Computed values

1. amorphous SiO2 with 4.1 OH per nm², etch step (*O)2Si(OH)2 + HF(g) + NH3(g) → (*O)2SiF(OH) + H2O(g) + NH3(g) (HF replacing OH, with NH3 as the proton's relay), at a site where one Si atom starts bonded to O at 1.60, O at 1.63, O at 1.64, O at 1.64 Å, 1.45 nm² cell: r2SCAN+rVV10 (remark: not checked against measurements; a proton is already shared or passed in the adsorbed state; one patch of a glass that a learned potential made; one site of one small amorphous model; the surface is metastable, as it has a lower form) co-adsorption energy of both molecules before reaction (negative if bound) -1.83 eV
2. pristine α-Al2O3(0001), surface O atom (bonded to Al, and to W of the adsorbate; 1.4 Å above the adsorbate-free surface's top heavy atom) beside reacted WOCl4 (split into Cl2OW (on Al and O) and 2 × Cl (on Al)), at a coverage of 0.73/nm²: r2SCAN ΔSCF on r2SCAN+rVV10 geometries (remark: its lab check passed, but had no case like this; other products may be lower; less sure, as electrons probably drifted into a level that the hole pulls down) core-level O 1s binding energy (from the vacuum level of the adsorbate-free surface, calibrated to one measured line) 536.46 eV, core-level O 1s binding-energy shift (relative to the substrate's own line) 1.13 eV, final-state (screening) part of the O 1s shift (relative to the substrate's own line) -0.78 eV
3. zinc blende ZnO with Si on 4.17% of the cation sites and compensating vacancies on 4.17% of the cation sites, stress-free, one quasi-random Zn44Si2O48 cell: HSE06 on r2SCAN+rVV10 geometries (remark: not checked against measurements) highest filled level relative to the wurtzite phase's (aligned at the anions) 0.10 eV, lowest empty level relative to the wurtzite phase's (aligned at the anions) -0.14 eV
4. amorphous In-Zn oxide (In:Zn = 1:5), Zn atom (bonded to 4 O; 2.12 Å from the defect) at an O vacancy (charge +2; the missing O was bonded to 4 Zn; nearest metals Zn at 1.9 Å, Zn at 2.0 Å, Zn at 2.1 Å, Zn at 2.9 Å and Zn at 3.3 Å): DFT (r2SCAN) (remark: not checked against measurements; a learned potential made the glass; without the cell's charged background, about 0.2 eV higher per unit of positive charge; with the core hole its sign may differ) initial-state Zn 1s binding-energy shift (relative to its element's mean in the defect-free film) -0.12 eV, initial-state Zn 1s binding-energy shift (relative to the same atom without the defect) -0.27 eV
5. interstitial H near the interface of nitrided SiO2 on Si(110), 0.5 Å deep in the amorphous SiO2 measured from interface #1, number of bonds: 1 to N for charge +1 e, 1 to Si for charge -1 e: HISS (remark: one site in one model; shallow levels aren't counted) stable charge across the gap of Si 1 e
6. wet-etch step in which HBr in water breaks the In-N bond of the InN cluster model In(OH)2(H2O)-NH2, 3 additional explicit water molecules, 1 M preassociated etchant, incoming ligand binds to the metal first: LC-ωPBE-D3(BJ)/SMD//B3LYP-D4 (remark: this method missed its lab check; includes the metal's uptake of water; the metal may hold too few waters) Gibbs energy of the reactant complex relative to the separated reactants (25 °C) -56.5 kJ/mol, Gibbs energy of the intermediate relative to the separated reactants (with the bond whole and a new group other than water on the metal, 25 °C) -70.2 kJ/mol, Gibbs energy of the product complex relative to the separated reactants (25 °C) -51.6 kJ/mol
7. vacant oxygen site near the boundary between the HfO2 overlayer and indium-terminated InP(001), 0.3 Å into the amorphous HfO2 from interface 1, the upper cation-terminated (001) face of InP against HfO2, at a site bonded to 1 Hf + 2 In: hybrid DFT (HSE06) (remark: one site in one model; one charge is only metastable; includes a wider rearrangement of the stack; not converged with the cell's size; a lower structure may be missing; this method missed its lab check) transition level above valence band of amorphous HfO2 (+2/0) 3.20 eV, transition level below conduction band of amorphous HfO2 (+2/0) 2.35 eV
8. the gas-phase dissociative electron attachment e⁻ + NbCl5(OMe2) → NbCl4(OMe2)⁻ + Cl: B2GP-PLYP-D3(BJ)//ωB97X-D3(BJ) (remark: not checked against measurements) thermochemical threshold energy at 0 K 0.88 eV
9. I transfer to the surface (SiH2I2* → SiH2I* + I*) on the Si-terminated Mo3Si(110) slab with a preadsorbed Br layer of 7.4 atoms nm⁻², supercell area of 1.35 nm²: harmonic transition-state theory on optB88-vdW//rev-vdW-DF2 (remark: the same calculation in rev-vdW-DF2 missed its lab check on clean surfaces' barriers; the layer rearranges into a higher form than its reference, and a lower one may exist) log10 of the forward rate constant in s⁻¹ (200 °C) -6.6, log10 of the forward rate constant in s⁻¹ (300 °C) -3.3, log10 of the forward rate constant in s⁻¹ (400 °C) -1.0, log10 of the backward rate constant in s⁻¹ (300 °C, per site at unit coverages) 8.3
10. 4H-SiC [P63mc, #186], N at the C position adjacent to Mg at the Si position, 4H polytype, charge -1, on the Si site with 4 C at 1.88 to 1.89 Å and the C site with 4 Si at 1.88 to 1.90 Å, atom: Si with 1 N at 1.82 Å and 3 C at 1.87 to 1.88 Å, 1.8 Å from the defect: DFT (r2SCAN) Bader charge of Si (ground state) 2.79 e, change in the Bader charge of Si (from the perfect crystal) 0.05 e
11. monoclinic ZrO2 [P21/c], Ge on Zr's site next to Si on Zr's site, charge -1, spin 1/2, about C1 symmetry, nucleus: Si with 4 O at 1.65 to 1.71 Å, part of the defect, 3.95 Å from the atom with the most spin: PBEsol on HSE06 geometries (remark: this charge is never the stable one) net spin on the atom (in its Voronoi cell) 0.002 electrons
12. the aqueous cleavage of the Si-O bond of Si(OH)3-OSi(OSiH3)3 (a cluster model of SiO2) by water, 3 further explicit waters, in pure water, associative path: ωB97M-V/SMD//B3LYP-D4 (remark: this method missed its lab check) electronic energy of the third intermediate relative to the separated reactants (adduct) 8.1 kJ/mol, electronic energy of the fourth transition state relative to the separated reactants (Si-O breaks) 10.8 kJ/mol, electronic energy of the product complex relative to the separated reactants -27.3 kJ/mol